DFT results

Compound	Symmetry	System	Method	Remark	Result
Ru(0001), with a quarter layer of O in hcp hollows (2×2)	-	B atom (in B2H5; bonded to 3 H and B, and to 2 Ru of the surface; one of 2 alike) of reacted B2H6 (split into B2H5 (on Ru) and H (on Ru)), coverage 0.99 per nm²	RPBE ΔSCF on r2SCAN+rVV10 geometries	its lab check passed, but had no case like this; other products may be lower	B 1s core-electron binding energy (CEBE) from E_F on a scale anchored to one measured line 189.08 eV
Mo(110), with half a layer of O in threefold hollows (2×1)	-	Cl atom (in Cl3Ti; bonded to Ti, and to Mo of the surface) of the adsorbed product of the step TiCl4 → TiCl3* + Cl*, coverage 0.89 per nm²	r2SCAN+rVV10	the product may have lower forms	length of the Cl–Ti bond 2.41 Å; length of the Cl-Mo bond to the substrate 2.52 Å; vertical distance above the highest heavy atom of the adsorbate-free surface 1.3 Å
defect pyrochlore BaTiO3	-	fully optimized at 0 GPa	DFT (PBEsol)	not checked against measurements; the defect-pyrochlore cell is probably only metastable; the defect-pyrochlore cell's phonons weren't tested	energy difference ΔE relative to the perovskite structure 1739.5 meV per formula unit
4-layer stack of H-MoTe2 in AbA CaC BcB CbC stacking	-	site letters run upward through the stack, cations lowercase and anions uppercase	r2SCAN+rVV10	not checked against measurements	layer 1 character of the conduction-band minimum (bottom layer = 1) 4 %; layer 2 character of the conduction-band minimum (bottom layer = 1) 21 %; layer 3 character of the conduction-band minimum (bottom layer = 1) 47 %; layer 4 character of the conduction-band minimum (bottom layer = 1) 27 %
(0001) facet of wurtzite-type ZnO bearing 5.6 bridging hydroxyl (OH) groups per square nanometer	-	butanethiol adsorbed, 1.08 nm² of surface per supercell	rev-vdW-DF2//r2SCAN+rVV10	not checked against measurements; includes a rearrangement of the surface; the polar slab has an unscreened field	molecular adsorption energy (negative if bound) -0.64 eV
gaseous IrHCl2	-	name: dichlorohydridoiridium	ωB97M-V//ωB97X-D3(BJ)	the singlet is spin-contaminated, so the true gap is probably about twice this	electronic energy difference (singlet minus triplet) 0.23 eV
oxygen vacancy (V_O) close to the interface between amorphous Al2O3 and amorphous InGaZnO4	-	1.4 Å into the amorphous Al2O3 from interface 2, total charge 0, reaction: the O vacancy + H2 → 2 H on its cations	DFT (r2SCAN)	one path at one site in one model; not checked against measurements	energy of the initial state with respect to the neutral site plus free H2 0.24 eV; apparent activation energy relative to the separated neutral site and gas-phase H2 1.53 eV; energy of the reaction-path end point relative to the neutral site and H2 at infinite separation -0.43 eV
In3S4	Fd-3m, No. 227	structure optimized with r2SCAN	DFT (r2SCAN)	-	average Fermi velocity 6.11 ×10⁵ m/s
the first transition state in the aqueous oxidation of the Si-H bond of Si(OH)-H on an edge of a ten-atom cage cut from silicon and capped with H, as on a (100) face (a cluster model of silicon) by H2O2	-	3 further explicit waters, etchant at 1 mol/L, multistep oxidation; at this point: Si-O forms and H transfer	ωB97M-V/SMD//B3LYP-D4	-	Si–H(leaving group) Wiberg bond index 0.79; intrinsic atomic orbital (IAO) charge on the Si center 0.78 e; IAO partial charge of the leaving hydrogen atom -0.25 e; Si-O Wiberg bond order (forming bond) 0.33
clean (100)-oriented TiN surface	-	adsorbed atomic O, surface concentration Γ = 0.86 nm⁻²	r2SCAN on r2SCAN+rVV10 geometries	a bond of the surface opens	work function with the adsorbate present 3.60 eV
amorphous Si3N4 with 4.3 NH2 and 4.3 NH per nm²	-	reaction CHO2* + H* → HCOOH at a full inhibitor layer of HCOOH (bound by HCOOH + NH2* → CHO2* + NH3; 4.3 per nm²), 1.16 nm² cell	transition-state theory on rev-vdW-DF2//r2SCAN+rVV10	r2SCAN+rVV10 missed its lab check on layers' densities and losses; its edge-sharing tetrahedra may be unusually reactive; no saddle was found; one patch of a glass that a learned potential made; the loss may only thin the layer; the slab has a lower form; with estimated vibrations	log10 of the net rate per site in s⁻¹ at 150 °C, for this reaction in the absence of competing ones -34.7; log10 of the net rate per site in s⁻¹ at 250 °C, for this reaction in the absence of competing ones -24.9; log10 of the net rate per site in s⁻¹ at 350 °C, for this reaction in the absence of competing ones -18.2; log10 of the net rate per site in s⁻¹ at 450 °C, for this reaction in the absence of competing ones -13.5
aqueous Ge(SiH3)(OH)2-SiH3	-	before any attack on the bond shown by the dash	ωB97M-V/SMD//B3LYP-D4	-	Ge–Si(leaving group) Wiberg bond index 0.93; intrinsic atomic orbital (IAO) charge on the Ge center 0.85 e; IAO partial charge of the leaving silicon atom 0.41 e; HOMO level -9.511 eV; LUMO energy (may be a diffuse state) 0.824 eV
gas-phase reaction MoO2Br2 + SiF(OSiH3)3 → MoO2BrF + SiBr(OSiH3)3	-	second reactant: a molecular model of a fluoride; surface modeled: silica	transition-state theory with Eckart tunneling on PBE0-D3(BJ)//ωB97X-D3(BJ)	not checked against measurements	log₁₀ of the rate coefficient in cm³ molecule⁻¹ s⁻¹ at 100 °C in the high-pressure limit -32.7; log₁₀ of the rate coefficient in cm³ molecule⁻¹ s⁻¹ at 200 °C in the high-pressure limit -29.3; log₁₀ of the rate coefficient in cm³ molecule⁻¹ s⁻¹ at 300 °C in the high-pressure limit -27.1; log₁₀ of the rate coefficient in cm³ molecule⁻¹ s⁻¹ at 400 °C in the high-pressure limit -25.5
strontium- and zirconium-codoped wurtzite AlN, with 8.33% and 8.33% of cation sites occupied, respectively	-	fully relaxed Al40Sr4Zr4N48 supercell, one special quasi-random structure	r2SCAN+rVV10	-	average AIM (Bader) charge of Al 2.49 e; average AIM (Bader) charge of Sr 1.42 e; average AIM (Bader) charge of Zr 2.30 e; average AIM (Bader) charge of N -2.38 e
slab model of the orthorhombic Pca21 Hf0.5Zr0.5O2 (101) surface (free-standing, 8 cation layers)	-	P ∥ c, alt. Hf/Zr planes, F⁻ ads. on (+) face, O swapped for F on (−) face, 1 each per 37 Å²	r2SCAN on r2SCAN+rVV10 geometries	not checked against measurements	surface formation energy (mean of both faces, relative to the crystal and free HF and H2O at 0 K) 1.0 J/m^2; ΔE vs. bulk m-phase (P21/c) and free HF and H2O at 0 K 353.5 meV per cation; total energy of the corresponding bulk phase relative to the bulk m-phase (P21/c) 54.6 meV per cation; ΔE per added surface charge pair vs. the bare slab (HF consumed, H2O released, ΔE < 0 is favorable) -4.182 eV; vacuum level step across the film (positive-polarization side minus negative-polarization side) -0.51 eV
single I_Si defect in the first atomic layer of Ni/Si-terminated NiSi(010)	-	indexed with b < a < c, I off-site after relaxation	rev-vdW-DF2	this method missed its lab check on pure metals	substitutional formation energy E_f (μ_I from gaseous HI minus 1/2 H2, μ_Si from bulk solid Si) -1.11 eV; segregation energy ΔE_seg referenced to a like site 5.0 Å beneath the surface (negative values favour this site) -4.49 eV